Within HSE, CoIr2S4 (No. 227) is found to have a calculated least direct gap of 1.53 eV.

NiRu3Ta2Zn2 (No. 224) was studied in r²SCAN, where its formation energy equals -0.38 eV/atom.

alpha-silver orthovanadate was studied in r²SCAN+U, where its magnetic moment equals 0.00 μB/atom.

Within full matrix elements in PBEsol, on HSE06's bands, monocalcium gallate (No. 11) (carriers: electrons) is found to have an electron mobility from full matrix elements of 170 cm²/(V s).

Within r²SCAN, B3CuS3Se (No. 12) is found to have a magnetic moment of 0.00 μB/atom.

AlB2-type ZrB2 (P6/mmm) was studied in r²SCAN, from the Fermi surface, where its mean plasma frequency equals 4.56 eV.

CuO2Rb3 (No. 92) was studied in r²SCAN+U, where its shear modulus equals 10 GPa and its Young's modulus equals 28 GPa.

OSiTm (No. 186) was studied in Meep, on r²SCAN with the gap of HSE06, where its wire-grid extinction ratio at 365 nm equals 28.3 dB and its wire-grid transmittance at 365 nm equals 60 %.